Within r2SCAN shifted to the HSE06 gap, Sr2ZnAsN in P21/m, no. 11 is found to have a calculated absorption onset relative to the band gap of 0.29 eV, an optical absorption edge at 10 μm⁻¹ (direct transitions only) of 2.48 eV, an α at 589 nm (direct transitions only) of 2.3 per μm and an ideal solar cell efficiency for a 0.5 μm thick absorber with direct absorption only of 23.9 %.
Within r2SCAN+rVV10 shifted to the HSE06 gap, BaLaAgTeS2 in Cmcm, no. 63 is found to have a calculated absorption onset relative to the band gap of 0.89 eV, an optical absorption edge at 10 μm⁻¹ (direct transitions only) of 3.38 eV, an α at 589 nm (direct transitions only) of 0.31 per μm and an ideal solar cell efficiency for a 0.5 μm thick absorber with direct absorption only of 10.8 %.